Compound, Space group, Case, Theory, Remark, Combined area of the spin-up and spin-down Fermi surfaces [Å⁻²], v_F (Fermi-surface average) [×10⁵ m/s], DOS at E_F [states/(eV atom)]
D022 Al3Ta, -, D0₂₂ phase, RPBE, not checked against measurements, 5.68, 4.34, 0.212
CsCl-type LuPd, -, -, TASK, not checked against measurements, 36.4, 9.65, 0.476
Ta3AlC2 MAX phase, -, -, RPBE, not checked against measurements, 4.13, 4.61, 0.0778
PdAl2, No. 225, -, hybrid DFT (HSE06), not checked against measurements, 39.2, 13.1, 0.329